DFT results

Compound, Symmetry, System, Functional, Remark, Computed electronic gap between occupied and empty levels [eV]
ordered W0.5Mo0.5S0.75Se1.25, No. 156, "Bi_W defect (next to 6 Se), 1-in-6 replacement", GFN1-xTB (tight binding), doubtful: it relaxed to a cell whose proportions differ from the given one's by over 8%, 0.000